DFT results

r2SCAN run on MgTi2O5 (No. 63) finished: mean net atomic charge of Mg from Bader analysis = 1.77 e, mean net atomic charge of Ti from Bader analysis = 2.26 e, mean net atomic charge of O from Bader analysis = -1.26 e
r²SCAN+U run on Mn2VF6 (P42/mnm) finished: mean net atomic charge of Mn from Bader analysis = 1.66 e, mean net atomic charge of V from Bader analysis = 1.63 e, mean net atomic charge of F from Bader analysis = -0.83 e
r2SCAN run on LiBiGe2O6 (C2/c) finished: mean net atomic charge of Li from Bader analysis = 0.91 e, mean net atomic charge of Bi from Bader analysis = 2.02 e, mean net atomic charge of Ge from Bader analysis = 2.50 e, mean net atomic charge of O from Bader analysis = -1.32 e
r2SCAN run on Sr2AlGe3 (Pnma) finished: mean net atomic charge of Sr from Bader analysis = 1.38 e, mean net atomic charge of Al from Bader analysis = 1.46 e, mean net atomic charge of Ge from Bader analysis = -1.40 e
r2SCAN run on PbBi6O12 (No. 148) finished: mean net atomic charge of Pb from Bader analysis = 2.16 e, mean net atomic charge of Bi from Bader analysis = 2.03 e, mean net atomic charge of O from Bader analysis = -1.19 e
r2SCAN run on Li5YO4 (No. 10) finished: mean net atomic charge of Li from Bader analysis = 0.88 e, mean net atomic charge of Y from Bader analysis = 2.13 e, mean net atomic charge of O from Bader analysis = -1.63 e
r2SCAN run on Y11Cu4Al9 (No. 65) finished: mean net atomic charge of Y from Bader analysis = 1.43 e, mean net atomic charge of Cu from Bader analysis = -1.51 e, mean net atomic charge of Al from Bader analysis = -1.08 e
r2SCAN run on TiV5 (No. 2) finished: mean net atomic charge of Ti from Bader analysis = 0.86 e, mean net atomic charge of V from Bader analysis = -0.17 e
r2SCAN run on SrIrAl2 (No. 160) finished: mean net atomic charge of Sr from Bader analysis = 1.37 e, mean net atomic charge of Ir from Bader analysis = -4.33 e, mean net atomic charge of Al from Bader analysis = 1.48 e
r²SCAN+U+rVV10 run on LiV3Cl8 (No. 166) finished: mean net atomic charge of Li from Bader analysis = 0.91 e, mean net atomic charge of V from Bader analysis = 1.56 e, mean net atomic charge of Cl from Bader analysis = -0.70 e
r²SCAN+rVV10 run on Cs2US2F2 (C2/m) finished: mean net atomic charge of Cs from Bader analysis = 0.85 e, mean net atomic charge of U from Bader analysis = 2.35 e, mean net atomic charge of S from Bader analysis = -1.25 e, mean net atomic charge of F from Bader analysis = -0.78 e
r2SCAN run on Fe3Rh (No. 225) finished: mean net atomic charge of Fe from Bader analysis = 0.29 e, mean net atomic charge of Rh from Bader analysis = -0.88 e
r2SCAN run on La3GaOS5 (No. 62) finished: mean net atomic charge of La from Bader analysis = 1.99 e, mean net atomic charge of Ga from Bader analysis = 1.32 e, mean net atomic charge of O from Bader analysis = -1.34 e, mean net atomic charge of S from Bader analysis = -1.19 e
r²SCAN+U run on CdFe(SO4)2 (No. 12) finished: mean net atomic charge of Cd from Bader analysis = 1.49 e, mean net atomic charge of Fe from Bader analysis = 1.59 e, mean net atomic charge of S from Bader analysis = 4.09 e, mean net atomic charge of O from Bader analysis = -1.41 e
r2SCAN run on Na3U2NpS6 (C2/m) finished: mean net atomic charge of Na from Bader analysis = 0.87 e, mean net atomic charge of U from Bader analysis = 1.91 e, mean net atomic charge of Np from Bader analysis = 1.84 e, mean net atomic charge of S from Bader analysis = -1.38 e
r2SCAN run on CuMgScS3 (No. 11) finished: mean net atomic charge of Cu from Bader analysis = 0.34 e, mean net atomic charge of Mg from Bader analysis = 1.72 e, mean net atomic charge of Sc from Bader analysis = 1.84 e, mean net atomic charge of S from Bader analysis = -1.30 e
r2SCAN run on Mg14NbSb (P-6m2) finished: mean net atomic charge of Mg from Bader analysis = 0.65 e, mean net atomic charge of Nb from Bader analysis = -6.10 e, mean net atomic charge of Sb from Bader analysis = -2.72 e
r2SCAN run on Mg2CuZn (No. 63) finished: mean net atomic charge of Mg from Bader analysis = 1.50 e, mean net atomic charge of Cu from Bader analysis = -1.00 e, mean net atomic charge of Zn from Bader analysis = -2.00 e
r²SCAN+rVV10 run on Ra2MgBr6 (No. 14) finished: mean net atomic charge of Ra from Bader analysis = 1.61 e, mean net atomic charge of Mg from Bader analysis = 1.71 e, mean net atomic charge of Br from Bader analysis = -0.82 e
r2SCAN run on KHg(BC3N3)(CN) (No. 14) finished: mean net atomic charge of K from Bader analysis = 0.90 e, mean net atomic charge of Hg from Bader analysis = 0.49 e, mean net atomic charge of B from Bader analysis = 1.70 e, mean net atomic charge of C from Bader analysis = 0.61 e, mean net atomic charge of N from Bader analysis = -1.38 e
r2SCAN run on CrMnGaC (No. 186) finished: mean net atomic charge of Cr from Bader analysis = 0.99 e, mean net atomic charge of Mn from Bader analysis = 0.87 e, mean net atomic charge of Ga from Bader analysis = -0.35 e, mean net atomic charge of C from Bader analysis = -1.50 e
r²SCAN+rVV10 run on SrCd3Br8 (No. 166) finished: mean net atomic charge of Sr from Bader analysis = 1.57 e, mean net atomic charge of Cd from Bader analysis = 1.08 e, mean net atomic charge of Br from Bader analysis = -0.60 e
r²SCAN+rVV10 run on C20H22F4I2N4O2 (P-1) finished: mean net atomic charge of C from Bader analysis = 0.42 e, mean net atomic charge of H from Bader analysis = 0.08 e, mean net atomic charge of O from Bader analysis = -1.26 e, mean net atomic charge of N from Bader analysis = -1.31 e, mean net atomic charge of I from Bader analysis = 0.17 e, mean net atomic charge of F from Bader analysis = -0.68 e
r2SCAN run on Y6Mg23Rh (No. 225) finished: mean net atomic charge of Y from Bader analysis = 1.39 e, mean net atomic charge of Mg from Bader analysis = -0.24 e, mean net atomic charge of Rh from Bader analysis = -2.74 e
r2SCAN run on Mg2NiSi2 (No. 12) finished: mean net atomic charge of Mg from Bader analysis = 1.61 e, mean net atomic charge of Ni from Bader analysis = -1.02 e, mean net atomic charge of Si from Bader analysis = -1.10 e
r2SCAN run on Fe5Pt6Cu (No. 65) finished: mean net atomic charge of Fe from Bader analysis = 0.83 e, mean net atomic charge of Pt from Bader analysis = -0.74 e, mean net atomic charge of Cu from Bader analysis = 0.28 e
r²SCAN+rVV10 run on Cs2Li2SiTe4 (No. 2) finished: mean net atomic charge of Cs from Bader analysis = 0.78 e, mean net atomic charge of Li from Bader analysis = 0.87 e, mean net atomic charge of Si from Bader analysis = 0.93 e, mean net atomic charge of Te from Bader analysis = -1.06 e
r²SCAN+U+rVV10 run on C6H12CuN6O10 (P-1) finished: mean net atomic charge of Cu from Bader analysis = 1.32 e, mean net atomic charge of C from Bader analysis = 1.03 e, mean net atomic charge of O from Bader analysis = -0.84 e, mean net atomic charge of N from Bader analysis = -0.59 e, mean net atomic charge of H from Bader analysis = 0.37 e
r2SCAN run on Rh4Pd2Sn2B (No. 139) finished: mean net atomic charge of Rh from Bader analysis = -0.35 e, mean net atomic charge of Pd from Bader analysis = -0.30 e, mean net atomic charge of Sn from Bader analysis = 0.86 e, mean net atomic charge of B from Bader analysis = 0.27 e
r²SCAN+rVV10 run on Rb2PtH2 (I4/mmm) finished: mean net atomic charge of Rb from Bader analysis = 0.78 e, mean net atomic charge of Pt from Bader analysis = -0.76 e, mean net atomic charge of H from Bader analysis = -0.40 e
r2SCAN run on Ca4Si3O9(OH)2 (No. 40) finished: mean net atomic charge of Ca from Bader analysis = 1.63 e, mean net atomic charge of H from Bader analysis = 0.59 e, mean net atomic charge of Si from Bader analysis = 3.31 e, mean net atomic charge of O from Bader analysis = -1.60 e
r2SCAN run on La12MgCo6 (No. 204) finished: mean net atomic charge of La from Bader analysis = 0.79 e, mean net atomic charge of Mg from Bader analysis = -0.92 e, mean net atomic charge of Co from Bader analysis = -1.32 e